With r2SCAN, we obtain for As-doped 3C-SiC (F-43m, 7.6×10²⁰ cm⁻³, 1.56% of C sites substituted) (periodic array of neutral dopants, at the undoped r2SCAN lattice, site symmetry -43m) (remark: not checked against measurements) an average As nearest-neighbor distance of 2.190 Å, an As displacement from the substitutional site of 0.00 Å and an average nearest-neighbor distance of the replaced atom in the undoped crystal of 1.887 Å.

Calculations on zinc-blende SiC (3C, F-43m) with 6.25% As substitution on the Si sublattice (3.0×10²¹ dopants/cm³) (periodic array of neutral dopants, at the undoped r2SCAN lattice, site symmetry -43m) with r2SCAN (remark: not checked against measurements) yield an average As nearest-neighbor distance of 1.930 Å, an As displacement from the substitutional site of 0.00 Å and an average nearest-neighbor distance of the replaced atom in the undoped crystal of 1.887 Å.

Calculations on substitutional Ge_(1−x)As_x (Fd-3m, x = 3.12%, [As] = 1.4×10²¹ cm⁻³) (periodic array of neutral dopants, at the undoped r2SCAN lattice, site symmetry -43m) with r2SCAN (remark: not checked against measurements) yield an average As nearest-neighbor distance of 2.506 Å, an As displacement from the substitutional site of 0.00 Å and an average nearest-neighbor distance of the replaced atom in the undoped crystal of 2.458 Å.

Calculations on As-doped 4H-SiC (P6₃mc, 1.0×10²¹ cm⁻³, 2.08% of C sites substituted) (periodic array of neutral dopants, site beside 4 Si (hexagonal), at the undoped r2SCAN lattice, site symmetry 3m) with r2SCAN (remark: not checked against measurements; another form is close in energy, and other methods may prefer it) yield an average As nearest-neighbor distance of 2.200 Å, a shortest nearest-neighbour bond length at the arsenic atom of 2.198 Å, a longest bond length around As of 2.208 Å, an As displacement from the substitutional site of 0.00 Å, an average nearest-neighbor distance of the replaced atom in the undoped crystal of 1.886 Å and a ⟨Δa/a⟩ expected on full cell relaxation of 0.521 %.

Calculations on arsenic-doped silicon (Fd-3m) with a substitutional dopant concentration of 3.9×10²⁰ cm⁻³ (0.781 at.%) (periodic array of neutral dopants, at the undoped r2SCAN lattice, site symmetry -43m) with r2SCAN (remark: not checked against measurements) yield an average As nearest-neighbor distance of 2.429 Å, an As displacement from the substitutional site of 0.00 Å and an average nearest-neighbor distance of the replaced atom in the undoped crystal of 2.357 Å.